First-principles data

r2SCAN ΔSCF on r2SCAN+rVV10 geometries predicts that a surface Hf atom (bonded to 6 O, and to N of the adsorbate; 1.1 Å below the adsorbate-free surface's top heavy atom) beside intact adsorbed aniline on (001)-oriented monoclinic HfO2 after surface hydroxylation (7.6 × 10¹⁴ OH/cm² in bridging sites) (adsorption density 0.95 nm⁻²) (remark: its lab check passed, but had no case like this; its calibration, in a metal, may not carry over; less sure for a transition metal in a compound) has a binding energy E_b of the hafnium 4f7/2 level with respect to the vacuum level of the surface without adsorbates (calibrated to one measured line) of 21.27 eV. rev-vdW-DF2 predicts that the band of the O-H stretch of hydrogen-bonded OH bonded to Si (one mode per cell) at the reacting site before the step Ga-O-H* + HfCl4 → Ga-O-HfCl3* + HCl (earlier: GaMe3 binds at O-H and loses Me as CH4, then H2O replaces the grafted group's Me with OH, releasing CH4 (twice)) on α-cristobalite SiO2(101) with 4.9 single silanols per nm² (1.6 nm² cell) (remark: such values missed their lab check in r2SCAN+rVV10) has a vibrational frequency in the harmonic approximation of 3458 cm⁻¹.